Simulation summary

At the MS1 level, ScZrTiAl in P4/nmm (remark: doubtful: it includes the strain energy of another functional's geometry) shows a formation energy of -0.22 eV/atom.
According to r²SCAN+SOC, the (110) surface of ScCuSnSe2Te in Cmcm (11.3 Å film) has an electron affinity of 4.33 eV.
According to GGA-PBEsol, a neutral Ni vacancy defect in IrRhNiAl₃ in P3m1 (36 atoms per supercell, pure elements as reference) has a formation energy of 0.79 eV.
According to r²SCAN+rVV10, an In atom occupying a Cd lattice site in Ba₂CdSe₃ in Pnma (1 of 8 replaced) (remark: doubtful) has a substitution energy of 0.85 eV.
According to r²SCAN+SOC, Mo substituting for Nb in TiNbWAl9 in Cm (1 in 5) has a density of states within about 0.4 eV of the Fermi level of 0.238 states/eV per atom.
At the GGA-PBEsol level, an As atom occupying an O lattice site (1-fold site) in alpha-V₂O₅ in Pmmn (1 of 20 replaced) shows a net spin moment of the cell of 5 μB and a largest spin moment on one atom of 0.890 μB.
According to GGA-PBEsol, a Ta atom occupying a Gd lattice site in GdV₂O₄ in I4₁/amd (1 of 4 replaced) (remark: not the ground state) has a density of states within about 0.4 eV of the Fermi level of 0.556 states/eV per atom, a spin polarisation near the Fermi level of 32.27 %, a net spin moment of the cell of 34.9 μB and a largest spin moment on one atom of 6.816 μB.
At the PBEsol+DMFT level, a P atom occupying an O lattice site (site 2 of 3) in Mn₄SnO₈ in C2/m (1 of 16 replaced) (remark: not the ground state) shows a largest lasting moment of a d shell in the paramagnet of 4.866 μB and a largest instantaneous moment of a d shell of 4.880 μB.
At the HSE12s level, a neutral In vacancy defect (next to 6 Ag and 6 In) in Au₃Ag₇In₂ in P3m1 (cell size N_atoms = 48) shows a density of states within about 0.4 eV of the Fermi level of 0.257 states/eV per atom.
According to r²SCAN, a neutral P antisite on the N site (site 5 of 5) in Ga₅AlN₅P in Cm (cell size N_atoms = 36) has a computed widest gap near the Fermi level of 0.329 eV and a computed gap between filled and empty levels of 0.329 eV.
According to r²SCAN, a neutral Te vacancy defect (site 3 of 5) in TiPt₄Se₅Te₅ in P3m1 (cell size N_atoms = 45) has a density of states within about 0.4 eV of the Fermi level of 0.358 states/eV per atom, a spin polarisation near the Fermi level of 8.27 % and a largest spin moment on one atom of 0.122 μB.
At the r²SCAN level, the (100) face of WZnAl₂ in I4̄m2 (thickness t = 3.7 Å) shows a work function of 4.01 eV.
According to HSEsol, a neutral Se vacancy defect (next to 2 Ti and 1 Zr) in Zr₂TiSn₂Se₁₀ in C2/m (cell size N_atoms = 30) has a computed widest gap near the Fermi level of 0.974 eV and a computed gap between filled and empty levels of 0.105 eV.
At the r²SCAN level, Sr₂Cd₁₁C₁₃N₂₆ in P1̄ (short dopant–dopant distance) shows an interaction energy of the pair (negative for attraction) of 0.015 eV.
At the r²SCAN+rVV10 level, a Ti atom occupying a Sb lattice site in SnSb₂Te₄ in R3̄m (1 of 8 replaced) shows a lattice constant a of 4.312 Å, a lattice constant c of 41.93 Å, a mean distance from the doped site to its 6 nearest neighbours of 2.888 Å and a change in volume per atom of -1.326 %.
According to GGA-PBEsol, O substituting for N (site 1 of 7) in Ta3Nb4N7 in Amm2 (14.3% O) has a density of states within about 0.4 eV of the Fermi level of 0.218 states/eV per atom.
At the GGA-PBEsol level, CaGa₂P₂O₇ in R32 shows a formation energy of -2.09 eV/atom.
According to r²SCAN, Y₅ScN₆ in C2/m has a volume of 14.1 Å³/atom.
At the HSE level, the (100) face of SrMg₂PtGa in I4mm (thickness t = 4.4 Å) (remark: doubtful: it includes the strain energy of another functional's geometry) shows a surface energy of 0.80 J/m2.
At the GGA-PBEsol level, the (110) surface of WRu3CoSi5 in P4mm (4.1 Å film) shows a surface energy of 1.76 J/m2.
According to vdW-DF-cx, the (100) surface of orthorhombic LaYO3 in Pnma (12.1 Å film) has an electron affinity of 1.73 eV.
According to HSE, HfTi₂VO₈ in Immm has a largest spin moment on one atom of 0.846 μB.
At the r²SCAN0 level, a neutral Se vacancy defect (site 1 of 3) in ordered PbCdS₀.₅Se₁.₅ in P1 (cell size N_atoms = 32) shows a computed widest gap near the Fermi level of 2.169 eV and a computed gap between filled and empty levels of 2.169 eV.
According to N12, the (010) face of YAlO₃ in Pmc2₁ (thickness t = 11.3 Å) has a computed smallest direct gap of 3.757 eV.